DFT results

Within rev-vdW-DF2, CH$_3$CH$_2$CH$_2$CH adsorbed on the Ru(0001) surface is found to have a shortest bond from adsorbate C to surface Ru of 2.08 Å, a shortest bond from adsorbate H to surface Ru of 1.75 Å, a C-H bond length within the adsorbate of 1.25 Å and a longest C-C bond length within the adsorbate of 1.54 Å.